DFT results

At the DFT-PBEsol level, HfTaCd (No. 129) (fixed HfTaAg cell) shows a ρλ product along [001] of 20.73 10⁻¹⁶ Ω m².
At the DFT-r2SCAN level, AgAl (No. 141) (fixed AgIn cell) shows a ρλ product along [001] of 9.145 10⁻¹⁶ Ω m².
According to DFT-r2SCAN, CaZn3Ga (No. 107) (fixed SrZn3Ga cell) has a ρλ product along [001] of 11.41 10⁻¹⁶ Ω m².
According to DFT-r2SCAN, HfZrTiN3 (P3m1) has a ρλ product along [001] of 9.212 10⁻¹⁶ Ω m².